First-principles data

the gas-phase protolysis RhClF5 + HCl → RhCl2F4 + HF by transition-state theory with Eckart tunneling on PW6B95-D3(BJ)//ωB97X-D3(BJ) (remark: the same calculation in ωB97M-V missed its lab check on rates; in ωB97M-V at 300 °C it's limited by collisions, so only an upper bound; overstated, as the saddle lies below the reactants; another path may be far faster) → log10 of the high-pressure-limit rate constant (cm³ molecule⁻¹ s⁻¹) at 100 °C -9.4, log10 of the high-pressure-limit rate constant (cm³ molecule⁻¹ s⁻¹) at 200 °C -9.4, log10 of the high-pressure-limit rate constant (cm³ molecule⁻¹ s⁻¹) at 300 °C -9.5, log10 of the high-pressure-limit rate constant (cm³ molecule⁻¹ s⁻¹) at 400 °C -9.6
the gas-phase ligand exchange TaH(CH3)2Cl2 + AlH3 → TaH2(CH3)Cl2 + AlH2(CH3) by transition-state theory with Eckart tunneling on r²SCAN-D4//ωB97X-D3(BJ) (remark: not checked against measurements; overstated, as the saddle lies below the reactants) → log10 of the high-pressure-limit rate constant (cm³ molecule⁻¹ s⁻¹) at 100 °C -9.6, log10 of the high-pressure-limit rate constant (cm³ molecule⁻¹ s⁻¹) at 200 °C -10.2, log10 of the high-pressure-limit rate constant (cm³ molecule⁻¹ s⁻¹) at 300 °C -10.8, log10 of the high-pressure-limit rate constant (cm³ molecule⁻¹ s⁻¹) at 400 °C -11.2
the gas-phase ligand exchange TaH2Br3 + AlH3 → TaH3Br2 + AlH2Br by transition-state theory with Eckart tunneling on r²SCAN-D4//ωB97X-D3(BJ) (remark: not checked against measurements; in ωB97M-V at 300 °C it's limited by collisions, so only an upper bound; overstated, as the saddle lies below the reactants; the pair may be trapped as a complex) → log10 of the high-pressure-limit rate constant (cm³ molecule⁻¹ s⁻¹) at 100 °C -9.4, log10 of the high-pressure-limit rate constant (cm³ molecule⁻¹ s⁻¹) at 200 °C -9.3, log10 of the high-pressure-limit rate constant (cm³ molecule⁻¹ s⁻¹) at 300 °C -9.3, log10 of the high-pressure-limit rate constant (cm³ molecule⁻¹ s⁻¹) at 400 °C -9.3
gas-phase proton-transfer reaction SiF3OH + H2O → SiF2(OH)2 + HF by transition-state theory with Eckart tunneling on CCSD(T)//ωB97X-D3(BJ) (remark: the same calculation in ωB97M-V missed its lab check on rates) → log10 of the high-pressure-limit rate constant (cm³ molecule⁻¹ s⁻¹) at 100 °C -29.0, log10 of the high-pressure-limit rate constant (cm³ molecule⁻¹ s⁻¹) at 200 °C -25.9, log10 of the high-pressure-limit rate constant (cm³ molecule⁻¹ s⁻¹) at 300 °C -23.8, log10 of the high-pressure-limit rate constant (cm³ molecule⁻¹ s⁻¹) at 400 °C -22.3
the gas-phase protolysis WCl6 + (CH3)3CNH2 → W((CH3)3CNH)Cl5 + HCl by transition-state theory with Eckart tunneling on ωB97M-V//ωB97X-D3(BJ) (remark: this method missed its lab check on rates) → log10 of the high-pressure-limit rate constant (cm³ molecule⁻¹ s⁻¹) at 100 °C -27.0, log10 of the high-pressure-limit rate constant (cm³ molecule⁻¹ s⁻¹) at 200 °C -24.5, log10 of the high-pressure-limit rate constant (cm³ molecule⁻¹ s⁻¹) at 300 °C -22.9, log10 of the high-pressure-limit rate constant (cm³ molecule⁻¹ s⁻¹) at 400 °C -21.7
gas-phase proton-transfer reaction SnClI3 + HI → SnI4 + HCl by transition-state theory with Eckart tunneling on PW6B95-D3(BJ)//ωB97X-D3(BJ) (remark: the same calculation in ωB97M-V missed its lab check on rates) → log10 of the high-pressure-limit rate constant (cm³ molecule⁻¹ s⁻¹) at 100 °C -23.8, log10 of the high-pressure-limit rate constant (cm³ molecule⁻¹ s⁻¹) at 200 °C -21.6, log10 of the high-pressure-limit rate constant (cm³ molecule⁻¹ s⁻¹) at 300 °C -20.2, log10 of the high-pressure-limit rate constant (cm³ molecule⁻¹ s⁻¹) at 400 °C -19.1
the gas-phase abstraction Ta(CH3)3Cl2 + Br → Ta(CH2)(CH3)2Cl2 + HBr by transition-state theory with Eckart tunneling on PW6B95-D3(BJ)//ωB97X-D3(BJ) (remark: not checked against measurements) → log10 of the high-pressure-limit rate constant (cm³ molecule⁻¹ s⁻¹) at 100 °C -16.2, log10 of the high-pressure-limit rate constant (cm³ molecule⁻¹ s⁻¹) at 200 °C -15.1, log10 of the high-pressure-limit rate constant (cm³ molecule⁻¹ s⁻¹) at 300 °C -14.3, log10 of the high-pressure-limit rate constant (cm³ molecule⁻¹ s⁻¹) at 400 °C -13.8
the gas-phase oxidative addition Pt(CH3)2(CO)2 + CH3OH → PtH(CH3O)(CH3)2(CO)2 by transition-state theory with Eckart tunneling on PW6B95-D3(BJ)//ωB97X-D3(BJ) (remark: the same calculation in ωB97M-V missed its lab check on rates; may be far slower at low pressure) → log10 of the high-pressure-limit rate constant (cm³ molecule⁻¹ s⁻¹) at 100 °C -54.3, log10 of the high-pressure-limit rate constant (cm³ molecule⁻¹ s⁻¹) at 200 °C -46.1, log10 of the high-pressure-limit rate constant (cm³ molecule⁻¹ s⁻¹) at 300 °C -40.6, log10 of the high-pressure-limit rate constant (cm³ molecule⁻¹ s⁻¹) at 400 °C -36.7
gas-phase ligand-exchange reaction Nb(N(CH3)2)5 + Al(CH3)3 → Nb(N(CH3)2)4(CH3) + Al(N(CH3)2)(CH3)2 by transition-state theory with Eckart tunneling on PBE0-D3(BJ)//ωB97X-D3(BJ) (remark: not checked against measurements; overstated, as the saddle lies below the reactants) → log10 of the high-pressure-limit rate constant (cm³ molecule⁻¹ s⁻¹) at 100 °C -16.7, log10 of the high-pressure-limit rate constant (cm³ molecule⁻¹ s⁻¹) at 200 °C -16.9, log10 of the high-pressure-limit rate constant (cm³ molecule⁻¹ s⁻¹) at 300 °C -17.0, log10 of the high-pressure-limit rate constant (cm³ molecule⁻¹ s⁻¹) at 400 °C -17.1
the gas-phase reaction Al(CH3CH(CH3)O)(CH3)2 + Si(NH2)(OSiH3)3 → Al(CH3CH(CH3)O)(CH3)(NH2) + Si(CH3)(OSiH3)3, second reactant: a molecular model of an amino group on oxide; surface modeled: silicon oxynitride by transition-state theory with Eckart tunneling on PBE0-D3(BJ)//ωB97X-D3(BJ) (remark: not checked against measurements) → log10 of the high-pressure-limit rate constant (cm³ molecule⁻¹ s⁻¹) at 100 °C -22.6, log10 of the high-pressure-limit rate constant (cm³ molecule⁻¹ s⁻¹) at 200 °C -21.9, log10 of the high-pressure-limit rate constant (cm³ molecule⁻¹ s⁻¹) at 300 °C -21.4, log10 of the high-pressure-limit rate constant (cm³ molecule⁻¹ s⁻¹) at 400 °C -21.0
the gas-phase ligand exchange Pt(acac)2 + AlI3 → Pt(acac)I + Al(acac)I2, acac: acetylacetonate by transition-state theory with Eckart tunneling on r²SCAN-D4//ωB97X-D3(BJ) (remark: not checked against measurements; a far lower saddle may exist; overstated, as the saddle lies below the reactants; the pair may be trapped as a complex; another path may be far faster) → log10 of the high-pressure-limit rate constant (cm³ molecule⁻¹ s⁻¹) at 100 °C -17.7, log10 of the high-pressure-limit rate constant (cm³ molecule⁻¹ s⁻¹) at 200 °C -17.4, log10 of the high-pressure-limit rate constant (cm³ molecule⁻¹ s⁻¹) at 300 °C -17.2, log10 of the high-pressure-limit rate constant (cm³ molecule⁻¹ s⁻¹) at 400 °C -17.0
the gas-phase ligand exchange Ti(N(CH3)2)3Cp + AlCl3 → Ti(N(CH3)2)3Cl + AlCpCl2 by transition-state theory with Eckart tunneling on ωB97M-V//ωB97X-D3(BJ) (remark: not checked against measurements; a lower saddle may exist; a far lower saddle may exist; the pair may be trapped as a complex; another path may be far faster) → log10 of the high-pressure-limit rate constant (cm³ molecule⁻¹ s⁻¹) at 100 °C -16.8, log10 of the high-pressure-limit rate constant (cm³ molecule⁻¹ s⁻¹) at 200 °C -16.6, log10 of the high-pressure-limit rate constant (cm³ molecule⁻¹ s⁻¹) at 300 °C -16.5, log10 of the high-pressure-limit rate constant (cm³ molecule⁻¹ s⁻¹) at 400 °C -16.4
gas-phase proton-transfer reaction Zr(OH)3Cl + H2O → Zr(OH)4 + HCl by transition-state theory with Eckart tunneling on CCSD(T)//ωB97X-D3(BJ) (remark: the same calculation in ωB97M-V missed its lab check on rates; its basis overbinds saddles with such heavy atoms, so the barrier is probably too low) → log10 of the high-pressure-limit rate constant (cm³ molecule⁻¹ s⁻¹) at 100 °C -17.1, log10 of the high-pressure-limit rate constant (cm³ molecule⁻¹ s⁻¹) at 200 °C -16.3, log10 of the high-pressure-limit rate constant (cm³ molecule⁻¹ s⁻¹) at 300 °C -15.7, log10 of the high-pressure-limit rate constant (cm³ molecule⁻¹ s⁻¹) at 400 °C -15.3
protolytic ligand substitution of ZrCl4(g) with (CH3)2NNH2(g) that produces Zr(CH3N(CH3)NH)Cl3(g) and releases HCl(g) by transition-state theory with Eckart tunneling on PW6B95-D3(BJ)//ωB97X-D3(BJ) (remark: the same calculation in ωB97M-V missed its lab check on rates) → log10 of the high-pressure-limit rate constant (cm³ molecule⁻¹ s⁻¹) at 100 °C -16.7, log10 of the high-pressure-limit rate constant (cm³ molecule⁻¹ s⁻¹) at 200 °C -16.3, log10 of the high-pressure-limit rate constant (cm³ molecule⁻¹ s⁻¹) at 300 °C -16.0, log10 of the high-pressure-limit rate constant (cm³ molecule⁻¹ s⁻¹) at 400 °C -15.7
homogeneous gas reaction in which RhCl(CO)2 and GeH4 swap ligands to yield RhH(CO)2 and GeH3Cl by transition-state theory with Eckart tunneling on CCSD(T)//ωB97X-D3(BJ) (remark: not checked against measurements; overstated, as the saddle lies below the reactants; its basis overbinds saddles with such heavy atoms, so the barrier is probably too low) → log10 of the high-pressure-limit rate constant (cm³ molecule⁻¹ s⁻¹) at 100 °C -11.3, log10 of the high-pressure-limit rate constant (cm³ molecule⁻¹ s⁻¹) at 200 °C -10.9, log10 of the high-pressure-limit rate constant (cm³ molecule⁻¹ s⁻¹) at 300 °C -11.1, log10 of the high-pressure-limit rate constant (cm³ molecule⁻¹ s⁻¹) at 400 °C -11.3
gas-phase ligand exchange MoCp2Cl2 + SiH3N(CH3)2 → Mo(N(CH3)2)Cp2Cl + SiH3Cl by transition-state theory with Eckart tunneling on PBE0-D3(BJ)//ωB97X-D3(BJ) (remark: not checked against measurements; part of the path wasn't followed, so the barrier may be higher) → log10 of the high-pressure-limit rate constant (cm³ molecule⁻¹ s⁻¹) at 100 °C -37.4, log10 of the high-pressure-limit rate constant (cm³ molecule⁻¹ s⁻¹) at 200 °C -33.1, log10 of the high-pressure-limit rate constant (cm³ molecule⁻¹ s⁻¹) at 300 °C -30.3, log10 of the high-pressure-limit rate constant (cm³ molecule⁻¹ s⁻¹) at 400 °C -28.3
gas-phase proton-transfer reaction TiI4 + HBr → TiBrI3 + HI by transition-state theory with Eckart tunneling on r²SCAN-D4//ωB97X-D3(BJ) (remark: the same calculation in ωB97M-V missed its lab check on rates) → log10 of the high-pressure-limit rate constant (cm³ molecule⁻¹ s⁻¹) at 100 °C -18.2, log10 of the high-pressure-limit rate constant (cm³ molecule⁻¹ s⁻¹) at 200 °C -16.9, log10 of the high-pressure-limit rate constant (cm³ molecule⁻¹ s⁻¹) at 300 °C -16.0, log10 of the high-pressure-limit rate constant (cm³ molecule⁻¹ s⁻¹) at 400 °C -15.3
gas-phase proton-transfer reaction WOCl4 + CH3SH → WO(CH3S)Cl3 + HCl by transition-state theory with Eckart tunneling on ωB97M-V//ωB97X-D3(BJ) (remark: this method missed its lab check on rates) → log10 of the high-pressure-limit rate constant (cm³ molecule⁻¹ s⁻¹) at 100 °C -17.8, log10 of the high-pressure-limit rate constant (cm³ molecule⁻¹ s⁻¹) at 200 °C -17.1, log10 of the high-pressure-limit rate constant (cm³ molecule⁻¹ s⁻¹) at 300 °C -16.6, log10 of the high-pressure-limit rate constant (cm³ molecule⁻¹ s⁻¹) at 400 °C -16.2
gas-phase protolysis Ir(CH2CHCHCH2)Cp + CH3OH → Ir(CH2CHCHCH2)(CH3O) + CpH by transition-state theory with Eckart tunneling on PBE0-D3(BJ)//ωB97X-D3(BJ) (remark: the same calculation in ωB97M-V missed its lab check on rates) → log10 of the high-pressure-limit rate constant (cm³ molecule⁻¹ s⁻¹) at 100 °C -33.3, log10 of the high-pressure-limit rate constant (cm³ molecule⁻¹ s⁻¹) at 200 °C -29.1, log10 of the high-pressure-limit rate constant (cm³ molecule⁻¹ s⁻¹) at 300 °C -26.4, log10 of the high-pressure-limit rate constant (cm³ molecule⁻¹ s⁻¹) at 400 °C -24.6
gas-phase protolysis Ni(CH2CHCH2)Cp + PH3 → Ni(CH2CHCH2)(PH2) + CpH by transition-state theory with Eckart tunneling on PBE0-D3(BJ)//ωB97X-D3(BJ) (remark: the same calculation in ωB97M-V missed its lab check on rates) → log10 of the high-pressure-limit rate constant (cm³ molecule⁻¹ s⁻¹) at 100 °C -24.9, log10 of the high-pressure-limit rate constant (cm³ molecule⁻¹ s⁻¹) at 200 °C -21.8, log10 of the high-pressure-limit rate constant (cm³ molecule⁻¹ s⁻¹) at 300 °C -20.3, log10 of the high-pressure-limit rate constant (cm³ molecule⁻¹ s⁻¹) at 400 °C -19.2
abstraction reaction Al(C2H5)3 + O → Al(C2H4)(C2H5)2 + OH in the gas phase by transition-state theory with Eckart tunneling on PBE0-D3(BJ)//ωB97X-D3(BJ) (remark: in ωB97M-V at 300 °C it's limited by collisions, so only an upper bound; overstated, as the saddle lies below the reactants; the pair may be trapped as a complex) → log10 of the high-pressure-limit rate constant (cm³ molecule⁻¹ s⁻¹) at 100 °C -9.2, log10 of the high-pressure-limit rate constant (cm³ molecule⁻¹ s⁻¹) at 200 °C -9.2, log10 of the high-pressure-limit rate constant (cm³ molecule⁻¹ s⁻¹) at 300 °C -9.1, log10 of the high-pressure-limit rate constant (cm³ molecule⁻¹ s⁻¹) at 400 °C -9.1
the gas-phase ligand exchange In(CH3)3 + TiCl4 → In(CH3)2Cl + Ti(CH3)Cl3 by transition-state theory with Eckart tunneling on PW6B95-D3(BJ)//ωB97X-D3(BJ) (remark: not checked against measurements; part of the path wasn't followed, so the barrier may be higher; overstated, as the saddle lies below the reactants) → log10 of the high-pressure-limit rate constant (cm³ molecule⁻¹ s⁻¹) at 100 °C -15.5, log10 of the high-pressure-limit rate constant (cm³ molecule⁻¹ s⁻¹) at 200 °C -15.4, log10 of the high-pressure-limit rate constant (cm³ molecule⁻¹ s⁻¹) at 300 °C -15.4, log10 of the high-pressure-limit rate constant (cm³ molecule⁻¹ s⁻¹) at 400 °C -15.3
the gas-phase protolysis SiBr2(OH)2 + H2O → SiBr(OH)3 + HBr by transition-state theory with Eckart tunneling on PW6B95-D3(BJ)//ωB97X-D3(BJ) (remark: the same calculation in ωB97M-V missed its lab check on rates; part of the path wasn't followed, so the barrier may be higher) → log10 of the high-pressure-limit rate constant (cm³ molecule⁻¹ s⁻¹) at 100 °C -21.9, log10 of the high-pressure-limit rate constant (cm³ molecule⁻¹ s⁻¹) at 200 °C -20.3, log10 of the high-pressure-limit rate constant (cm³ molecule⁻¹ s⁻¹) at 300 °C -19.3, log10 of the high-pressure-limit rate constant (cm³ molecule⁻¹ s⁻¹) at 400 °C -18.5
homogeneous gas reaction in which TaCl5 and Ga(CH3)3 swap ligands to yield Ta(CH3)Cl4 and Ga(CH3)2Cl by transition-state theory with Eckart tunneling on r²SCAN-D4//ωB97X-D3(BJ) (remark: not checked against measurements; overstated, as the saddle lies below the reactants) → log10 of the high-pressure-limit rate constant (cm³ molecule⁻¹ s⁻¹) at 100 °C -12.6, log10 of the high-pressure-limit rate constant (cm³ molecule⁻¹ s⁻¹) at 200 °C -13.0, log10 of the high-pressure-limit rate constant (cm³ molecule⁻¹ s⁻¹) at 300 °C -13.2, log10 of the high-pressure-limit rate constant (cm³ molecule⁻¹ s⁻¹) at 400 °C -13.4
the gas-phase protolysis Si(CH3)3(NH2) + NH3 → Si(CH3)2(NH2)2 + CH4 by transition-state theory with Eckart tunneling on ωB97M-V//ωB97X-D3(BJ) (remark: this method missed its lab check on rates) → log10 of the high-pressure-limit rate constant (cm³ molecule⁻¹ s⁻¹) at 100 °C -41.2, log10 of the high-pressure-limit rate constant (cm³ molecule⁻¹ s⁻¹) at 200 °C -35.4, log10 of the high-pressure-limit rate constant (cm³ molecule⁻¹ s⁻¹) at 300 °C -31.7, log10 of the high-pressure-limit rate constant (cm³ molecule⁻¹ s⁻¹) at 400 °C -29.0
gas-phase protolysis PtH(CH3)2Cp + H2 → PtH2(CH3)Cp + CH4 by transition-state theory with Eckart tunneling on CCSD(T)//ωB97X-D3(BJ) (remark: the same calculation in ωB97M-V missed its lab check on rates; part of the path wasn't followed, so the barrier may be higher; its basis overbinds saddles with such heavy atoms, so the barrier is probably too low) → log10 of the high-pressure-limit rate constant (cm³ molecule⁻¹ s⁻¹) at 100 °C -39.0, log10 of the high-pressure-limit rate constant (cm³ molecule⁻¹ s⁻¹) at 200 °C -33.3, log10 of the high-pressure-limit rate constant (cm³ molecule⁻¹ s⁻¹) at 300 °C -29.6, log10 of the high-pressure-limit rate constant (cm³ molecule⁻¹ s⁻¹) at 400 °C -27.0
the gas-phase insertion MoCp2Cl2 + SiF2 → Mo(SiClF2)Cp2Cl by transition-state theory with Eckart tunneling on ωB97M-V//ωB97X-D3(BJ) (remark: this method missed its lab check on rates; spin-contaminated; may be far slower at low pressure) → log10 of the high-pressure-limit rate constant (cm³ molecule⁻¹ s⁻¹) at 100 °C -21.5, log10 of the high-pressure-limit rate constant (cm³ molecule⁻¹ s⁻¹) at 200 °C -20.3, log10 of the high-pressure-limit rate constant (cm³ molecule⁻¹ s⁻¹) at 300 °C -19.5, log10 of the high-pressure-limit rate constant (cm³ molecule⁻¹ s⁻¹) at 400 °C -18.9
gas-phase silylation Ni(tmeda)Cl2 + SiH4 → Ni(tmeda)(SiH3)Cl + HCl, tmeda: tetramethylethylenediamine by transition-state theory with Eckart tunneling on ωB97M-V//ωB97X-D3(BJ) (remark: not checked against measurements; needs a change of spin, so may be far slower) → log10 of the high-pressure rate constant k_∞ (cm³ molecule⁻¹ s⁻¹) on the triplet potential energy surface at T = 100 °C -35.5, log10 of the high-pressure rate constant k_∞ (cm³ molecule⁻¹ s⁻¹) on the triplet potential energy surface at T = 200 °C -30.8, log10 of the high-pressure rate constant k_∞ (cm³ molecule⁻¹ s⁻¹) on the triplet potential energy surface at T = 300 °C -27.7, log10 of the high-pressure rate constant k_∞ (cm³ molecule⁻¹ s⁻¹) on the triplet potential energy surface at T = 400 °C -25.5
gas-phase protolysis Ni(Me-amd)2 + N2H4 → Ni(Me-amd)(NH2NH) + HMe-amd, HMe-amd: N,N'-dimethylacetamidine, Me-amd: N,N'-dimethylacetamidinate by transition-state theory with Eckart tunneling on PW6B95-D3(BJ)//ωB97X-D3(BJ) (remark: the same calculation in ωB97M-V missed its lab check on rates; overstated, as the saddle lies below the reactants) → log10 of the high-pressure-limit rate constant (cm³ molecule⁻¹ s⁻¹) at 100 °C -13.4, log10 of the high-pressure-limit rate constant (cm³ molecule⁻¹ s⁻¹) at 200 °C -13.1, log10 of the high-pressure-limit rate constant (cm³ molecule⁻¹ s⁻¹) at 300 °C -13.3, log10 of the high-pressure-limit rate constant (cm³ molecule⁻¹ s⁻¹) at 400 °C -13.4
the gas-phase protolysis TiCpCl3 + HCOOH → Ti(HCOO)Cl3 + CpH by transition-state theory with Eckart tunneling on r²SCAN-D4//ωB97X-D3(BJ) (remark: the same calculation in ωB97M-V missed its lab check on rates) → log10 of the high-pressure-limit rate constant (cm³ molecule⁻¹ s⁻¹) at 100 °C -28.1, log10 of the high-pressure-limit rate constant (cm³ molecule⁻¹ s⁻¹) at 200 °C -25.6, log10 of the high-pressure-limit rate constant (cm³ molecule⁻¹ s⁻¹) at 300 °C -23.8, log10 of the high-pressure-limit rate constant (cm³ molecule⁻¹ s⁻¹) at 400 °C -22.5
gas-phase protolysis Cu(iPr-amd) + (CH3)3CNH2 → Cu((CH3)3CNH) + HiPr-amd, HiPr-amd: N,N'-diisopropylacetamidine, iPr-amd: N,N'-diisopropylacetamidinate by transition-state theory with Eckart tunneling on ωB97M-V//ωB97X-D3(BJ) (remark: this method missed its lab check on rates; in ωB97M-V at 300 °C it's limited by the products' separation, so only an upper bound; overstated, as the saddle lies below the reactants; the pair may be trapped as a complex) → log10 of the high-pressure-limit rate constant (cm³ molecule⁻¹ s⁻¹) at 100 °C -18.3, log10 of the high-pressure-limit rate constant (cm³ molecule⁻¹ s⁻¹) at 200 °C -16.2, log10 of the high-pressure-limit rate constant (cm³ molecule⁻¹ s⁻¹) at 300 °C -14.8, log10 of the high-pressure-limit rate constant (cm³ molecule⁻¹ s⁻¹) at 400 °C -13.9
the gas-phase protolysis Si(CH3)4 + N2H4 → Si(CH3)3(NHNH2) + CH4 by transition-state theory with Eckart tunneling on r²SCAN-D4//ωB97X-D3(BJ) (remark: the same calculation in ωB97M-V missed its lab check on rates) → log10 of the high-pressure-limit rate constant (cm³ molecule⁻¹ s⁻¹) at 100 °C -41.5, log10 of the high-pressure-limit rate constant (cm³ molecule⁻¹ s⁻¹) at 200 °C -35.6, log10 of the high-pressure-limit rate constant (cm³ molecule⁻¹ s⁻¹) at 300 °C -31.8, log10 of the high-pressure-limit rate constant (cm³ molecule⁻¹ s⁻¹) at 400 °C -29.0